DFT results

When a (11$\bar{2}$0)-oriented surface of MgCd$_4$S$_3$Se$_2$ [No. 160] (film thickness 6.3 Å) is calculated with HSE06, the calculated band gap E$_g$ is 2.7 eV.
We ran HSE06 on a (010)-oriented surface of Ag$_2$AuGaF$_6$ [No. 12] (film thickness 8.5 Å) and found that its calculated band gap E$_g$ is 3.3 eV.
When a (001)-oriented surface of In$_3$Se$_2$S$_2$ [No. 12] (film thickness 19.9 Å) is calculated with HSE06, the calculated band gap E$_g$ is 0.0 eV.
We ran HISS on a (001)-oriented surface of Au$_5$In$_2$ [No. 15] (film thickness 15.0 Å) and found that its calculated band gap E$_g$ is 0.0 eV.
We ran r²SCAN on a (010)-oriented surface of CuSnBiTe$_3$ [No. 11] (film thickness 4.2 Å) and found that its calculated band gap E$_g$ is 1.2 eV.
When the (100) surface of ZrTaC2 [P4/nmm] (6.4 Å film) is calculated with HSE06, the calculated band gap E$_g$ is 0.0 eV.
When Mo$_3$GeSi$_5$ [No. 44] is calculated with HSE06, the calculated band gap E$_g$ is 0.0 eV.
We ran HSE06 on TaW2Mo2 [R-3m] and found that its calculated band gap E$_g$ is 0.0 eV.